Simulation summary

- tetragonal CuMg4Zn(100) surface (I422, tetragonal), 6.5 Å slab: optB88-vdW calculated band gap 0.00 eV
- tetragonal CrNiPt2 (P4/mmm, tetragonal): r2SCAN+rVV10 energy of formation -0.28 eV per atom
- Ti3Pb (Cmcm): r2SCAN+rVV10 volume 18.2 Å³ per atom
- Si, substitutional cobalt atom, site fraction 1/32: DFT-PBEsol net spin moment of the cell 0.998 μB, largest spin moment on one atom 0.462 μB
- AlB2-type B2Mn, substitutional sulfur impurity at the boron site, site fraction 1/16: DFT-r2SCAN density of states within about 0.4 eV of the Fermi level 0.327 states/eV per atom, net spin moment of the cell 0.005 μB, largest spin moment on one atom 3.293 μB
- AuBa2P, (110) film, ~8 Å thick, indexed on the ordered crystal's axes, outermost P replaced by Sb: HISS calculated band gap 0.49 eV
- trigonal ordered Zn0.5Cd0.5Te (P3m1, trigonal), substitutional indium impurity at the cadmium site (site 2 of 3), 11.1% In-doped: DFT (LDA) (remark: doubtful: the moment doesn't fit the electron count, so bands are partly filled on this k-mesh) net spin moment of the cell 0.875 μB, largest spin moment on one atom 0.221 μB
- tetragonal Sc5Si3(101) surface (I4/mcm, tetragonal), 7.1 Å slab: DFT-r2SCAN calculated band gap 0.00 eV [experiment: bulk Sc5Si3 (P63/mcm): band gap = 0 eV (metallic, no gap)]
- hexagonal Au3Ga2Pd3(10-10) surface (P-62m, hexagonal), 12.2 Å slab: DFT-PBEsol calculated band gap 0.00 eV
- rhombohedral Co2FeNi2 (R-3m, rhombohedral): DFT-r2SCAN calculated band gap 0.00 eV
- trigonal CN2NbZr2(10-10) surface (P-3m1, trigonal), 11.1 Å slab: DFT-PBEsol work function 3.39 eV
- tetragonal AgLa2Ni3Si4 (P-4m2, tetragonal), neutral silver-on-lanthanum antisite, 30-atom cell, μi = μi(pure element): mBEEF (remark: doubtful: it includes the strain energy of another functional's geometry) defect formation energy 4.21 eV